First-principles data

Task: estimate the r2SCAN+rVV10 result for the band of the rock of CH3 bonded to Si (mixed with the antisymmetric Si-C stretch of CH3 bonded to Si; motion of the slab's own bonds; the 3rd highest in wavenumber of 3 such; 10 modes per cell) on amorphous SiO2 with 2.1 OSiMe3 and 2.1 OH per nm² (1.5 nm² cell) (remark: such values missed their lab check in r2SCAN+rVV10; one small patch, and a learned potential made the glass; less sure, as it couples to atoms that were held).
Answer: ω_harm (lowest mode of the band) 664 cm-1 and harmonic vibrational frequency of the band's highest mode 699 cm-1

Q: What does r2SCAN+rVV10 give for the band of the antisymmetric deformation of GeH3 bonded to Si (2 modes per cell) at the reacting site before the step GeH3* → GeH* + H2(g) (at two bonded surface atoms (Si-GeH3 and Si-H)) on Si(110) surface with all other sites capped by H (cell area 1.3 nm²)?
A: The ω_harm (lowest mode of the band) is 876 cm-1 and the harmonic vibrational frequency of the band's highest mode is 883 cm-1.